DFT results

[r2SCAN meta-GGA] GaP (gallium phosphide) (F-43m), Ni_i at the Ga core of the perfect 60° dislocation, Burgers vector 1/2⟨110⟩, line along ⟨110⟩, glide plane (111), core structure: glide set, with a 5/7 ring and a single period, one defect per 15.4 Å of line: nearest-neighbor distance of Ni at the dislocation core, charge state 0 = 2.36 Å, net atomic charge of Ni at the dislocation core from Löwdin population analysis, charge state 0 = 0.57 e, distance from the dislocation core center to the most stable site, q = 0 = 1.3 Å, excess Voronoi volume, in the undecorated dislocation core, of the lowest-energy site for defect charge 0 = 10.8 %
[ωB97M-V//ωB97X-D3(BJ)] gas-phase abstraction reaction of Br atoms with B(CH3)3 to give B(CH2)(CH3)2 and HBr: Eckart tunneling coefficient of the highest-lying transition state at 100 °C = 1, Eckart tunneling coefficient of the highest-lying transition state at 200 °C = 1, Eckart tunneling coefficient of the highest-lying transition state at 300 °C = 1, Eckart tunneling coefficient of the highest-lying transition state at 400 °C = 1